## K2NiF4-type calcium orthosilicate in I4/mmm, vanadium-on-Si substitution, 1 in 9
r²SCAN+D3(BJ) results
calculated energy separation between the highest filled and lowest empty states: 0.852 eV

## orthorhombic PbO₂ (plumbic oxide) in Pnma, Ta-on-Pb substitution, 1 in 8
DFT-PBEsol results
DOS within ~0.4 eV of EF: 0.097 states/eV per atom

## Sc4PdAg3 in P4/mmm, (110) surface, 11.8 Å film
DFT (r2SCAN) results
avg. NN distance rNN: 2.831 angstrom
slab thickness between the outermost nuclei: 9.605 angstrom
closest atom–atom distance: 2.664 angstrom

## cubic V₃Al in Fm3̄m, (110)-oriented surface, 4.2 Å film
vdW-DF-C09 results
remark: doubtful: it includes the strain energy of another functional's geometry
surface formation energy: 2.54 J m⁻²

## tetragonal Hf₂MoPt in P4/mmm, Zr-on-Hf substitution, 1 in 16
DFT (r2SCAN) results
DOS within ~0.4 eV of EF: 0.618 states/eV per atom

## tetragonal W₅MoAl₂ in P4̄m2, neutral vacant Mo site, 32-atom cell, from the pure elements
BEEF-vdW results
remark: doubtful: it includes the strain energy of another functional's geometry
defect formation energy: 3.51 eV

## tetragonal Sc₅SiSe₄ in I4/m
OFR2 results
DOS within ~0.4 eV of EF: 0.496 states/eV per atom

## tetragonal Mg₂PdNi in P4/mmm, Al-on-Mg substitution, 1 in 16
DFT-PBEsol results
DOS within ~0.4 eV of EF: 0.367 states/eV per atom

## tetragonal AlGaTeSe₄ in I4̄
DFT (r2SCAN) results
polycrystalline shear wave velocity: 2.115 km/s
Debye temperature (elastic): 230.5 K

## tetragonal CaZn₂AlSi in I4̄m2, (100)-oriented surface, 6.0 Å film
r²SCAN+rVV10 results
work function φ: 4.03 eV

## orthorhombic RuNiGaAl in Pmmm, neutral Ru-on-Ni antisite defect, 32-atom cell
DFT (r2SCAN) results
average outward displacement of the defect's nearest neighbors: -0.005 angstrom
largest displacement of a host atom: 0.065 angstrom

## monoclinic Cs₂Zn₂STe₂ in C2/m, (110)-oriented surface, 4.1 Å film
r²SCAN+rVV10+SOC results
remark: doubtful: it includes the strain energy of another functional's geometry
surface formation energy: 0.26 J m⁻²

## trigonal Sc₆IrSb₂ in P31m, neutral vacant Sc site (12-fold site), 27-atom cell, from the pure elements
rev-vdW-DF2 results
remark: doubtful: it includes the strain energy of another functional's geometry
defect formation energy: 1.96 eV

## Zr₆CO₂, (101̄0) slab, about 15 Å thick (on the ordered crystal's own axes), with S for the outermost O
hybrid DFT (HSE06) results
DOS within ~0.2 eV of EF: 0.593 states/eV per atom

## Cd3HgZn2Te6 in P1
r²SCAN+SOC results
calculated largest gap near EF: 0.664 eV
calculated energy separation between the highest filled and lowest empty states: 0.664 eV

## tetragonal Sr₂MnO₃F in P4/nmm, (100)-oriented surface, 5.7 Å film
PBEsol+DMFT results
remark: not the ground state
calculated band-gap energy: 0.95 eV

## CaCu6O8 in Fm-3m
r²SCAN+D4 results
DOS within ~0.4 eV of EF: 0.446 states/eV per atom

## SnGeSe₂, neutral vacant Ge site (site 1 of 2) in a sheet, 32-atom cell
HISS results
largest local spin magnetic moment μ_spin: 0.355 μ_B

## monoclinic Ru₂Ir₂Co₃ in Cm
DFT-PBEsol results
volume per atom: 12.5 Å³/atom

## monoclinic KV₅S₈ in C2/m, neutral vacant S site (site 1 of 4), 28-atom cell
DFT (r2SCAN) results
average outward displacement of the defect's nearest neighbors: 0.120 angstrom
largest displacement of a host atom: 0.176 angstrom

## monoclinic MgZn₃S₂Se₂ in Pm
PET-OMat-S (machine-learned potential) results
ω_max(Γ) of the simulation cell: 338.3 cm-1
mixing enthalpy with respect to Pmn21 Zn₂SSe and Pmn21 Mg₂SSe: -1.888 meV per atom

## tetragonal SrLa₂Bi₉ in P4/mmm
AM05 results
DOS within ~0.4 eV of EF: 0.518 states/eV per atom

## Sc2CoGa in Fm-3m, (110) surface, 6.8 Å film
hybrid DFT (HSE06) results
remark: not the ground state; doubtful: it includes the strain energy of another functional's geometry
surface formation energy: 1.64 J m⁻²

## trigonal TiNi₃Zn₂ in P3̄m1
DFT (LDA) results
DOS within ~0.4 eV of EF: 0.697 states/eV per atom